DFT results

[PBE] MgZn2Cd3O6 (space group P3m1, No. 156): density = 5.618 g/cm³, mean distance to the nearest neighbour = 2.045 Å, lattice constant a = 3.434 Å, lattice constant c = 17.03 Å, mean distance from Zn to its 4 nearest neighbours = 2.040 Å, mean distance from Cd to its 4 nearest neighbours = 2.193 Å